First-principles data

## Zr2Co2Cu [P4/mbm], (100) surface, 13.2 Å film
optB88-vdW results
electronic DOS in a window of about ±0.2 eV centered on the Fermi energy: 1.026 states/eV per atom

## RuRhZnSn intermetallic [No. 216], (1 1 0) surface plane, t_film = 8.7 Å
r²SCAN results
remark: doubtful
electronic DOS in a window of about ±0.2 eV centered on the Fermi energy: 0.564 states/eV per atom

## YZrN₂ (yttrium zirconium nitride) [No. 123], (1 1 0) surface plane, t_film = 7.0 Å
r²SCAN results
electronic DOS in a window of about ±0.2 eV centered on the Fermi energy: 0.174 states/eV per atom

## BaPd₂SnSb (barium palladium tin antimonide) [No. 11], (0 1 0) surface plane, t_film = 4.7 Å
r2SCAN+SOC results
electronic DOS in a window of about ±0.2 eV centered on the Fermi energy: 0.712 states/eV per atom

## Ti₂NbRu₆Al₃ intermetallic [No. 164], (10-10) surface plane, t_film = 3.7 Å
rev-vdW-DF2 results
electronic DOS in a window of about ±0.2 eV centered on the Fermi energy: 1.028 states/eV per atom

## MgSc₂Co intermetallic [No. 123], (1 1 0) surface plane, t_film = 6.6 Å
WC results
remark: doubtful
electronic DOS in a window of about ±0.2 eV centered on the Fermi energy: 1.022 states/eV per atom

## Ag4In5, (100) film, about 10 Å thick
r²SCAN results
remark: doubtful
electronic DOS in a window of about ±0.2 eV centered on the Fermi energy: 0.362 states/eV per atom

## MgScRhPd, (110) film, about 11 Å thick, with Cd for the outermost Mg
r²SCAN results
electronic DOS in a window of about ±0.2 eV centered on the Fermi energy: 0.398 states/eV per atom

## Ru₅Ir₆Co intermetallic [No. 71], (0 0 1) surface plane, t_film = 11.3 Å
GGA-PBEsol results
electronic DOS in a window of about ±0.2 eV centered on the Fermi energy: 1.272 states/eV per atom
spin polarization near the Fermi level: -4.20 %
maximum site-projected spin moment: 0.601 μ_B

## AuAsTe [C2/m], (001) surface, 19.7 Å film
DFT-LDA results
electronic DOS in a window of about ±0.2 eV centered on the Fermi energy: 0.247 states/eV per atom

## WRu2Ga [P4/mmm]
HSE results
electronic DOS in a window of about ±0.2 eV centered on the Fermi energy: 0.450 states/eV per atom
average Fermi velocity: 6.224 10⁵ m/s

## W₄Ni₃ intermetallic [No. 8], (0 1 0) surface plane, t_film = 5.3 Å
WC results
remark: doubtful: the cells may differ in a second way, such as a distortion that only some of them made, so their differences needn't come from the stated change
electronic DOS in a window of about ±0.2 eV centered on the Fermi energy: 1.009 states/eV per atom

## Sc₄PdCu₂Ga intermetallic [No. 166], (10-10) surface plane, t_film = 6.6 Å
r2SCAN+rVV10 results
electronic DOS in a window of about ±0.2 eV centered on the Fermi energy: 0.672 states/eV per atom

## PdTl₂ intermetallic [No. 140], (1 0 1) surface plane, t_film = 10.9 Å
HSEsol+SOC results
remark: doubtful
electronic DOS in a window of about ±0.2 eV centered on the Fermi energy: 0.392 states/eV per atom

## MnFeGe (manganese iron germanide) [No. 62], (0 0 1) surface plane, t_film = 11.2 Å
HSE results
electronic DOS in a window of about ±0.2 eV centered on the Fermi energy: 0.320 states/eV per atom
spin polarization near the Fermi level: -25.39 %
maximum site-projected spin moment: 3.945 μ_B

## PtPd₃Ag₂ intermetallic, (001)-oriented film, roughly 8 angstroms thick, using the ordered phase's crystallographic axes, outermost silver atoms replaced by cadmium
r²SCAN results
electronic DOS in a window of about ±0.2 eV centered on the Fermi energy: 0.831 states/eV per atom

## NbVN₂ (niobium vanadium nitride) [No. 44], (1 0 0) surface plane, t_film = 4.3 Å
r²SCAN results
electronic DOS in a window of about ±0.2 eV centered on the Fermi energy: 0.794 states/eV per atom

## WIr5Al4 [P4/mmm], (101) surface, 11.4 Å film
r2SCAN+D3(BJ)+SOC results
electronic DOS in a window of about ±0.2 eV centered on the Fermi energy: 0.352 states/eV per atom

## Y2CuGa, (110) film, about 7 Å thick
SOGGA results
electronic DOS in a window of about ±0.2 eV centered on the Fermi energy: 0.737 states/eV per atom

## MoIr₂ intermetallic [No. 62], (1 0 0) surface plane, t_film = 7.1 Å
HSE results
electronic DOS in a window of about ±0.2 eV centered on the Fermi energy: 0.767 states/eV per atom

## ScPtCu intermetallic [No. 107], (1 0 0) surface plane, t_film = 8.4 Å
DFT-LDA results
electronic DOS in a window of about ±0.2 eV centered on the Fermi energy: 0.470 states/eV per atom

## CoNi3 [Imm2], (100) surface, 4.9 Å film
GGA-PBEsol results
electronic DOS in a window of about ±0.2 eV centered on the Fermi energy: 1.661 states/eV per atom
spin polarization near the Fermi level: -79.35 %
maximum site-projected spin moment: 1.991 μ_B

## CuIn₃ intermetallic [No. 11], (1 1 0) surface plane, t_film = 3.5 Å
GGA-PBEsol results
electronic DOS in a window of about ±0.2 eV centered on the Fermi energy: 0.575 states/eV per atom

## TiPd₂Sn intermetallic [No. 139]
GGA-PBEsol results
electronic DOS in a window of about ±0.2 eV centered on the Fermi energy: 0.528 states/eV per atom
average Fermi velocity: 2.820 10⁵ m/s
G_Hill: 25.98 GPa
VRH-averaged elastic modulus E: 74.07 GPa
stiffness matrix element C11: 226.3 GPa
stiffness matrix element C12: 105.2 GPa

## MoNiAs (molybdenum nickel arsenide) [No. 189], (10-10) surface plane, t_film = 15.5 Å
r²SCAN results
electronic DOS in a window of about ±0.2 eV centered on the Fermi energy: 0.699 states/eV per atom

## Ga₄N₃P [No. 160]
r²SCAN results
electronic DOS in a window of about ±0.2 eV centered on the Fermi energy: 0.049 states/eV per atom

## Sc₄CN [No. 12]
TM results
electronic DOS in a window of about ±0.2 eV centered on the Fermi energy: 0.518 states/eV per atom

## MoPt₃ intermetallic [No. 47], (1 1 0) surface plane, t_film = 6.8 Å
HSEsol results
electronic DOS in a window of about ±0.2 eV centered on the Fermi energy: 0.592 states/eV per atom

## Pd4Cu5 [Immm]
r2SCAN+SOC results
electronic DOS in a window of about ±0.2 eV centered on the Fermi energy: 0.451 states/eV per atom

## BaAsF [No. 12], (0 1 0) surface plane, t_film = 8.9 Å
GGA-PBEsol results
remark: doubtful: the cell may not be fully relaxed
electronic DOS in a window of about ±0.2 eV centered on the Fermi energy: 0.211 states/eV per atom

## ScHfP₂ (scandium hafnium phosphide) [No. 141], (1 1 0) surface plane, t_film = 9.2 Å
r²SCAN results
electronic DOS in a window of about ±0.2 eV centered on the Fermi energy: 0.331 states/eV per atom

## WGe₂ (tungsten digermanide) [No. 139], (1 0 1) surface plane, t_film = 9.2 Å
HSEsol results
electronic DOS in a window of about ±0.2 eV centered on the Fermi energy: 0.307 states/eV per atom